Computed values

1. lead cyanamide (PbCN2) in P63/mmc, hexagonal: HSE06 calculated energy gap 1.35 eV
2. Au2Ag6Bi in Immm, orthorhombic, strained +2.25% in shear between [100] and [001]: r2SCAN+SOC calculated energy gap 0.00 eV
3. MnPdPtO6 in P-31m, trigonal: HSE06 (remark: not the ground state) calculated energy gap 2.28 eV
4. NiGaF6 in R-3, no spin: LDA (remark: doubtful: the cells may be in different spin or electronic states, so their differences needn't come from the stated change) calculated energy gap 0.00 eV
5. Pb3Ni2O5 in Cmmm, orthorhombic: r²SCAN calculated energy gap 0.00 eV
6. Cs2PdF3Br in Amm2, orthorhombic, -2.25% isotropic strain within the (001) plane: TPSS calculated energy gap 1.88 eV
7. Lu2C in R-3m, rhombohedral: PBEsol calculated energy gap 0.00 eV
8. In3Al2P3Sb2 in Imm2, orthorhombic: HSE06 calculated energy gap 1.16 eV
9. SrGeF in R-3m, +4.5% shear strain between [1-100] and [11-20]: PBEsol+D3 calculated energy gap 0.61 eV
10. Na4Co7O16 in P21: PBEsol calculated energy gap 0.00 eV
11. ZnGeSe3 in R-3, rhombohedral: HSE06 calculated energy gap 0.75 eV
12. LaMnNP in P4/nmm, tetragonal, treated as non-magnetic: HSE06 calculated energy gap 0.00 eV
13. Al3B5N6Sb2 in Pm, monoclinic: r2SCAN+rVV10 calculated energy gap 0.00 eV
14. Ba3SiS4O in R3m, rhombohedral, 1 GPa: r²SCAN calculated energy gap 3.28 eV
15. Ga6AlN3As4 in R3m, rhombohedral: PBEsol calculated energy gap 0.00 eV
16. RbBrCl2 in R-3m, rhombohedral: RS-DDH calculated energy gap 5.00 eV
17. Li3NbO4 in I-42m, on the lattice of Li3VO4: PBEsol calculated energy gap 5.32 eV
18. LaWO4 in Cmmm: TASK calculated energy gap 0.00 eV
19. C7H5NO5 in P-1: DD-r2SCANH calculated energy gap 5.15 eV
20. CdSnZn2Te4 in Ama2, orthorhombic: PBEsol calculated energy gap 0.29 eV
21. CdGeCl4 in C2/m, on the lattice of CdGeBr4: HSE06 calculated energy gap 4.00 eV
22. V6WNb in P4/mmm, tetragonal: WC calculated energy gap 0.00 eV
23. YFeIrSi2 in I-4m2, tetragonal, +2% isotropic strain within the (001) plane: PBEsol calculated energy gap 0.00 eV
24. In5Te6 in C2/m: r2SCAN-L calculated energy gap 0.00 eV